Simulation summary

Calculations on tetrakis(dimethylamido)hafnium adsorbed on methylated amorphous SiO2 with 2.8 Si-CH3/nm² and 1.4 OH/nm² (model of SiOCH) (A = 1.45 nm², P = 10 Pa) with transition-state theory on r2SCAN+rVV10 (remark: not checked against measurements; one patch of a glass that a learned potential made; the slab may have a lower form) yield a common logarithm of the fraction of sites occupied by the intact molecule at equilibrium at 250 °C, disregarding reactions of -7.8.